Within hybrid DFT (HSE06), zincblende aluminum nitride (under +3.6% shear between [001] and [110]) is found to have a mean distance to the nearest neighbour of 1.876 Å, a shortest distance from N to its first shell of neighbours of 1.876 Å and a longest distance from N to its first shell of neighbours of 1.906 Å.
Within DFT (r2SCAN), Al3PSb2 [P3m1] (+1.6% axial strain along [0001] at fixed cross-section) is found to have a mean distance to the nearest neighbour of 2.533 Å, a shortest distance from Sb to its first shell of neighbours of 2.628 Å and a longest distance from Sb to its first shell of neighbours of 2.697 Å.
Within DFT (r2SCAN), Ta7In [Fm-3m] (at the lattice parameters of Zr7In) is found to have a mean distance to the nearest neighbour of 3.192 Å and a mean distance from the Ta site to its 12 nearest neighbours of 3.192 Å.
Within DFT (r2SCAN), Au3Pd [P63/mmc] (at the lattice parameters of Au3Cu) is found to have a mean distance to the nearest neighbour of 2.796 Å and a mean distance from the Pd site to its 12 nearest neighbours of 2.834 Å.
Within DFT (r2SCAN), Hf4RhCd [P4/mmm] (at the lattice parameters of Hf4RhIn) is found to have a mean distance to the nearest neighbour of 2.957 Å and a mean distance from the Cd site to its 12 nearest neighbours of 3.154 Å.
Within DFT (r2SCAN), SrAg2Al [R3m] (at the lattice parameters of SrAg2Zn) is found to have a mean distance to the nearest neighbour of 2.805 Å and a mean distance from the Al site to its 10 nearest neighbours of 2.987 Å.
ordered AlP0.5As0.5 [R3m] (+2.25% (0001) biaxial strain, out-of-plane dimension fixed) was studied in DFT (r2SCAN), where its mean distance to the nearest neighbour equals 2.422 Å, its shortest distance from P to its first shell of neighbours equals 2.388 Å and its longest distance from P to its first shell of neighbours equals 2.441 Å.
Within DFT (r2SCAN), Sc3Zr2TiCo6 [Cmmm] (+2.4% (001) biaxial strain, out-of-plane dimension fixed) (remark: doubtful) is found to have a mean distance to the nearest neighbour of 2.712 Å, a shortest distance from Ti to its first shell of neighbours of 2.679 Å and a longest distance from Ti to its first shell of neighbours of 2.715 Å.
wurtzite CdSe [P63mc] (+1.12% shear strain between [1-100] and [0001]) was studied in DFT (r2SCAN), where its mean distance to the nearest neighbour equals 2.655 Å, its shortest distance from Se to its first shell of neighbours equals 2.654 Å and its longest distance from Se to its first shell of neighbours equals 2.661 Å.
ordered Nb0.5Ta0.5Mo2 [Cmmm] (under +3% shear between [100] and [001]) was studied in DFT (r2SCAN), where its mean distance to the nearest neighbour equals 2.746 Å, its shortest distance from Mo to its first shell of neighbours equals 2.723 Å and its longest distance from Mo to its first shell of neighbours equals 2.793 Å.
InGaO3 [R3c] (+1.5% biaxial strain in the (0001) plane, other dimensions held) was studied in DFT (r2SCAN), where its mean distance to the nearest neighbour equals 1.991 Å, its shortest distance from O to its first shell of neighbours equals 1.954 Å and its longest distance from O to its first shell of neighbours equals 2.258 Å.
Ni5Al3 [Cmmm] (+3% (010) biaxial strain, out-of-plane dimension fixed) was studied in DFT (r2SCAN), where its mean distance to the nearest neighbour equals 2.475 Å, its shortest distance from Ni to its first shell of neighbours equals 2.436 Å and its longest distance from Ni to its first shell of neighbours equals 3.004 Å.